DFT results

Q: What does DFT-r2SCAN give for dolomite-type SrSn(BO₃)₂?
A: The rms displacement at 298 K (Sr, c) is 0.080 Å, the rms displacement at 298 K (Sr, perpendicular to c) is 0.091 Å, the rms displacement at 298 K (Sn, c) is 0.075 Å, the rms displacement at 298 K (Sn, perpendicular to c) is 0.060 Å, the rms displacement at 298 K (B, c) is 0.085 Å and the rms displacement at 298 K (B, perpendicular to c) is 0.071 Å.

Task: estimate the DFT-r2SCAN result for Cl1 Gd1 O4 S1 [P2₁/c].
Answer: vibrational free energy (50 K) 80 meV/atom, vibrational free energy (100 K) 78 meV/atom, vibrational free energy (200 K) 66 meV/atom, vibrational free energy (298 K) 48 meV/atom, vibrational free energy (600 K) -44 meV/atom and vibrational free energy (1000 K) -217 meV/atom

Task: estimate the DFT-r2SCAN result for Ag6 F8 Mg1 [R3̄].
Answer: electronic permittivity 3.59, ionic permittivity 7.67, refractive index 1.90, birefringence 0.066, reflectance below the gap 0.096 and electronic polarisability 22.5 Å³ per formula unit

Task: estimate the DFT-r2SCAN result for SrCaGa2N2 [P4mm].
Answer: nearest neighbours (Ga–N) 1.84 Å, nearest neighbours (Sr–N) 2.52 Å and nearest neighbours (Ca–N) 2.53 Å

Q: What does DFT-r2SCAN give for chalcopyrite MgSiP₂?
A: The Frohlich coupling (hole) is 0.33 and the Frohlich coupling (electron) is 0.29.

Q: What does HSE06+SOC give for electrons in Y4Zr3O12 [P-1]?
A: The Seebeck coefficient at 600 K (doping 1e+18 per cm³) is -680 μV/K, the Seebeck coefficient at 600 K (doping 1e+19 per cm³) is -482 μV/K, the Seebeck coefficient at 600 K (doping 1e+20 per cm³) is -287 μV/K and the Seebeck coefficient at 600 K (doping 1e+21 per cm³) is -113 μV/K.

Task: estimate the DFT-r2SCAN result for Ce3 Fe1 In1 S7 [P6₃] (absolute temperature 300 K).
Answer: cubic forces at classical thermal displacements percent of harmonic 21, four phonon percent of heat carrying phonons scattering 7 and tunnelling percent of conductivity 31

Task: estimate the DFT-r2SCAN result for Sr2CaTeO6 [R-3].
Answer: isochoric specific heat at 298 K 0.450 J/(g K)

Task: estimate the r2SCAN+SOC result for p-type carriers in Ba1 Pd2 S4 [P2₁/m] (remark: The undoped crystal's own electrons and holes change the coefficient by 10 μV/K or more up to 10¹⁸ per cm³ at 900 K, and the second set's often at heavier doping and lower temperature too. Those values hang on the gap, and on giving electrons and holes the same relaxation time. r2SCAN usually makes a gap too narrow. HSE06 gives these bands a gap of 1.78 eV).
Answer: highest power factor over relaxation time (300 K) 14 ×10¹⁰ W/(m K² s), highest power factor over relaxation time (600 K) 24 ×10¹⁰ W/(m K² s) and highest power factor over relaxation time (900 K) 30 ×10¹⁰ W/(m K² s)

Task: estimate the DFT-HSE06 result for free carriers (electrons) in As1 O1 Ru1 Tb1 [P4/nmm].
Answer: Seebeck coefficient at 600 K (doping 1e+18 per cm³) 2 μV/K, Seebeck coefficient at 600 K (doping 1e+19 per cm³) 2 μV/K, Seebeck coefficient at 600 K (doping 1e+20 per cm³) 3 μV/K and Seebeck coefficient at 600 K (doping 1e+21 per cm³) 6 μV/K

Task: estimate the DFT-r2SCAN result for zircon-type SmAsO₄.
Answer: mean phonon frequency (Sm) 148 cm-1, mean phonon frequency (As) 340 cm-1 and mean phonon frequency (O) 455 cm-1

Task: estimate the r2SCAN+SOC result for free carriers (electrons) in S3 Si1 Tl2 [P1̄].
Answer: Seebeck coefficient at 600 K (doping 1e+18 per cm³) -669 μV/K, Seebeck coefficient at 600 K (doping 1e+19 per cm³) -471 μV/K, Seebeck coefficient at 600 K (doping 1e+20 per cm³) -275 μV/K and Seebeck coefficient at 600 K (doping 1e+21 per cm³) -93 μV/K